Calculated properties

Within DFT (r2SCAN), Mg2HgZn3S6 (P3m1) is found to have a volume of 21.6 Å³/atom.
Cu3AlS4 (I-42m) ([001] axis strained uniaxially by +1.5%) was studied in DFT (LDA), where its density of states within about 0.2 eV of the Fermi level equals 0.679 states/eV per atom.
Within rVV10, Sn2STe (Pmn21) (fixed Ge2STe cell) (remark: without LO-TO splitting) is found to have a highest zone-center phonon frequency of 244 cm-1.
Within hybrid DFT (HSE06), Ca3CoC4 (C2/m) (+0.5% biaxial strain parallel to (100)) is found to have a density of states within about 0.2 eV of the Fermi level of 0.207 states/eV per atom.
Al4AsP3 (P3m1) was studied in HSE06@PBE, where its theoretical band gap equals 2.37 eV.
Within DFT (PBEsol), Co2AlSi (P4/mmm) is found to have a volume of 10.8 Å³/atom.
In4P3Sb (I-42m) was studied in N12 (remark: without LO-TO splitting), where its highest zone-center phonon frequency equals 324 cm-1.
Within BLYP, Ti2Ni3Al (P4/mmm) (remark: doubtful: it includes the strain energy of another functional's geometry) is found to have a formation energy of -0.46 eV/atom.
Within DFT (PBEsol), Cs2K2ZnBi2 (R-3m) is found to have an elastic Debye temperature of 106.0 K.
Within vdW-DF3-opt2, BaSrZn3O5 (Amm2) is found to have a volume of 14.8 Å³/atom.
Within SevenNet-l3i5 (machine-learned potential), RbScSe2 (R-3m) is found to have a lowest optical phonon at the zone centre (negative if imaginary) of 66.39 cm⁻¹.
Within DFT (r2SCAN), LaCd (Cmcm) (remark: without LO-TO splitting) is found to have a highest zone-center phonon frequency of 137 cm-1.
Within BLYP, SrZn4S5 (C2/m) (remark: doubtful: it includes the strain energy of another functional's geometry) is found to have a formation energy of -0.77 eV/atom.
Within DFT (r2SCAN), LaAuSe2 (C2/m) (-3% biaxial strain parallel to (001)) is found to have a lattice constant a of 7.462 Å, a lattice constant b of 4.699 Å, a lattice constant c of 7.091 Å, a density of 6.929 g/cm³, a mean distance to the nearest neighbour of 2.565 Å and a shortest distance from Se to its first shell of neighbours of 2.419 Å.
Within DFT (PBEsol), InAl3N3As (Pm) is found to have a bulk modulus of 132 GPa.
VCoAs (P4/nmm) was studied in DFT (PBEsol), where its formation energy equals -0.29 eV/atom.
Within DFT (r2SCAN), NbSi5Mo2Ru4 (I4/mmm) is found to have a density of states within about 0.4 eV of the Fermi level of 0.460 states/eV per atom.
Within hybrid DFT (HSE06), Mo2IrNiCu2Al2 (P-4m2) is found to have a density of states within about 0.2 eV of the Fermi level of 0.653 states/eV per atom.
Within hybrid DFT (HSE06), TiNb3C3 (R3m) is found to have a volume of 12.1 Å³/atom.
Within PBEsol+D3(BJ), BaSrO4 (Amm2) (remark: doubtful: it includes the strain energy of another functional's geometry) is found to have an energy of mixing from SrO2 and BaO2 in the Cmcm structure of 33.15 meV/atom.
NaIn2BiI6 (R3) was studied in hybrid DFT (HSE06), where its lattice constant a equals 8.503 Å, its lattice constant c equals 21.53 Å, its density equals 4.520 g/cm³ and its mean distance to the nearest neighbour equals 3.177 Å.
Within PET-MAD-S 1.6 (machine-learned potential), MoPt (Pmma) (remark: without LO-TO splitting) is found to have a highest zone-center phonon frequency of 216 cm-1.
Within MS-PBEl, TiRh2Al3 (P4/mmm) (+1.5% biaxial strain parallel to (001)) is found to have a density of states within about 0.2 eV of the Fermi level of 0.386 states/eV per atom, an energy relative to the unstrained cell of 4.922 meV/atom and a mean in-plane stress, positive in tension of 3.600 GPa.
TlPSSe2 (Immm) was studied in hybrid DFT (HSE06), where its theoretical smallest direct gap equals 2.154 eV.